Computed values

Q: What does r²SCAN give for ScInTa2O8 (P2)?
A: The mixing energy relative to InTaO4 and ScTaO4 in the P2/c structure is 3.976 meV per atom.